| crystal | system | method | remark | length of the shortest adsorbate-to-surface H-Ta bond [Å] | length of the shortest adsorbate-to-surface Si-N bond [Å] | largest change in Si-H bond length on adsorption [Å] | maximum adsorption-induced Si–Si bond length change [Å] |
|---|---|---|---|---|---|---|---|
| Si₂H₆ adsorbate on a distorted, bare cubic TaN(100) slab | molecular adsorption, coverage 0.65 nm⁻² | r²SCAN+rVV10 | distant slab atoms move, so it may depend on the cell's size; the thin slab distorts; the surface is metastable, as it has a lower form; at best metastable, as a reacted form is lower in r2SCAN+rVV10 | 1.96 | 1.75 | 0.225 | 0.013 |